First-principles data

Crystal	System	Method	Remark	Longest intra-adsorbate Al-C bond length [Å]
Al(CH3)3 adsorbed on Al-terminated γ-TiAl(110) precovered with 6.6 I per nm²	1.37 nm² cell	rev-vdW-DF2	the surface itself rearranges; may include a further rebuilding of the surface	1.98